According to DD-RSH-CAM with spin-orbit coupling, TlBS2 (space group #166) has a theoretical energy by which the lowest direct gap exceeds the band gap with the DD-RSH-CAM functional of 0.17 eV.

At the DD-RSH-CAM with spin-orbit coupling level, GaGeSe (space group R-3m) shows a theoretical energy by which the lowest direct gap exceeds the band gap with the DD-RSH-CAM functional of 0.00 eV.

According to DD-RSH-CAM with spin-orbit coupling, MoO2(NO3)2 (dioxomolybdenum(VI) nitrate) (space group #14) has a theoretical energy by which the lowest direct gap exceeds the band gap with the DD-RSH-CAM functional of 0.00 eV.

According to DD-RSH-CAM with spin-orbit coupling, GeSi7 (space group #215) has a theoretical energy by which the lowest direct gap exceeds the band gap with the DD-RSH-CAM functional of 0.00 eV.

According to DD-RSH-CAM with spin-orbit coupling, SrAlSiH (space group #156) has a theoretical energy by which the lowest direct gap exceeds the band gap with the DD-RSH-CAM functional of 0.59 eV.

At the DD-RSH-CAM with spin-orbit coupling level, Sc2In4O9 (space group #165) shows a theoretical energy by which the lowest direct gap exceeds the band gap with the DD-RSH-CAM functional of 0.13 eV.

According to DD-RSH-CAM with spin-orbit coupling, LaSBr (lanthanum sulfobromide) (space group #61) has a theoretical energy by which the lowest direct gap exceeds the band gap with the DD-RSH-CAM functional of 0.04 eV.

According to DD-RSH-CAM with spin-orbit coupling, CaGa4O7 (space group #15) has a theoretical energy by which the lowest direct gap exceeds the band gap with the DD-RSH-CAM functional of 0.00 eV.

At the DD-RSH-CAM with spin-orbit coupling level, BaGeO3 (barium metagermanate) (space group #19) shows a theoretical energy by which the lowest direct gap exceeds the band gap with the DD-RSH-CAM functional of 0.05 eV.

According to DD-RSH-CAM with spin-orbit coupling, BaY2S4 (space group #62) has a theoretical energy by which the lowest direct gap exceeds the band gap with the DD-RSH-CAM functional of 0.00 eV.

At the DD-RSH-CAM level, LiNdO2 (space group P21/c) (remark: 4f levels left out) shows a theoretical energy by which the lowest direct gap exceeds the band gap with the DD-RSH-CAM functional of 0.34 eV.

At the DD-RSH-CAM with spin-orbit coupling level, LiCu2TaSe4 (space group #111) shows a theoretical energy by which the lowest direct gap exceeds the band gap with the DD-RSH-CAM functional of 0.49 eV.

According to DD-RSH-CAM with spin-orbit coupling, MgBeTe2 (space group #122) has a theoretical energy by which the lowest direct gap exceeds the band gap with the DD-RSH-CAM functional of 0.00 eV.

At the DD-RSH-CAM with spin-orbit coupling level, α-zinc pyrovanadate shows a theoretical energy by which the lowest direct gap exceeds the band gap with the DD-RSH-CAM functional of 0.15 eV.

At the DD-RSH-CAM with spin-orbit coupling level, Zr2TiO6 (space group #136) shows a theoretical energy by which the lowest direct gap exceeds the band gap with the DD-RSH-CAM functional of 0.05 eV.

According to DD-RSH-CAM with spin-orbit coupling, La2Zn2O5 (space group #62) has a theoretical energy by which the lowest direct gap exceeds the band gap with the DD-RSH-CAM functional of 0.00 eV.

According to DD-RSH-CAM with spin-orbit coupling, Ag2HfS3 (space group #64) has a theoretical energy by which the lowest direct gap exceeds the band gap with the DD-RSH-CAM functional of 0.33 eV.

According to DD-RSH-CAM with spin-orbit coupling, Ga2Se5 (space group #12) has a theoretical energy by which the lowest direct gap exceeds the band gap with the DD-RSH-CAM functional of 0.37 eV.

According to DD-RSH-CAM with spin-orbit coupling, Cu3VO4 (copper(I) orthovanadate) (space group #121) has a theoretical energy by which the lowest direct gap exceeds the band gap with the DD-RSH-CAM functional of 0.24 eV.

At the DD-RSH-CAM with spin-orbit coupling level, Cs2ZrO3 (space group Cmcm) shows a theoretical energy by which the lowest direct gap exceeds the band gap with the DD-RSH-CAM functional of 0.00 eV.

According to DD-RSH-CAM, orthorhombic magnesium silicon nitride (space group #33) has a theoretical energy by which the lowest direct gap exceeds the band gap with the DD-RSH-CAM functional of 0.47 eV.

At the DD-RSH-CAM with spin-orbit coupling level, GaNbO4 (gallium orthoniobate) (space group #12) shows a theoretical energy by which the lowest direct gap exceeds the band gap with the DD-RSH-CAM functional of 0.27 eV.

At the DD-RSH-CAM with spin-orbit coupling level, Rb2AgVS4 (space group #70) shows a theoretical energy by which the lowest direct gap exceeds the band gap with the DD-RSH-CAM functional of 0.24 eV.

According to DD-RSH-CAM with spin-orbit coupling, Sb2OF8 (space group #13) has a theoretical energy by which the lowest direct gap exceeds the band gap with the DD-RSH-CAM functional of 0.00 eV.

At the DD-RSH-CAM with spin-orbit coupling level, Mg3HgSe4 (space group #215) shows a theoretical energy by which the lowest direct gap exceeds the band gap with the DD-RSH-CAM functional of 0.00 eV.

At the DD-RSH-CAM with spin-orbit coupling level, NbBO4 (space group I41/amd) shows a theoretical energy by which the lowest direct gap exceeds the band gap with the DD-RSH-CAM functional of 0.03 eV.

At the DD-RSH-CAM with spin-orbit coupling level, Ag2BeGeSe4 (space group I-4) shows a theoretical energy by which the lowest direct gap exceeds the band gap with the DD-RSH-CAM functional of 0.01 eV.

At the DD-RSH-CAM with spin-orbit coupling level, Rb2Ga2B2P4O16(OH)2 (space group #2) shows a theoretical energy by which the lowest direct gap exceeds the band gap with the DD-RSH-CAM functional of 0.00 eV.

At the DD-RSH-CAM with spin-orbit coupling level, ScSbTe3 (space group #62) shows a theoretical energy by which the lowest direct gap exceeds the band gap with the DD-RSH-CAM functional of 0.03 eV.

According to DD-RSH-CAM with spin-orbit coupling, CaZn2Te3 (space group #9) has a theoretical energy by which the lowest direct gap exceeds the band gap with the DD-RSH-CAM functional of 0.00 eV.

At the DD-RSH-CAM with spin-orbit coupling level, BaGa2As2 (space group P21/c) shows a theoretical energy by which the lowest direct gap exceeds the band gap with the DD-RSH-CAM functional of 0.08 eV.

At the DD-RSH-CAM with spin-orbit coupling level, Sr2Bi2S5 (space group P-3m1) shows a theoretical energy by which the lowest direct gap exceeds the band gap with the DD-RSH-CAM functional of 0.00 eV.